HSE06 gives the (100) face of CaSb2O4 (C2/m, #12) (top layer Sb, then SbO2, from the bulk band edges) an ionization energy of 5.54 eV.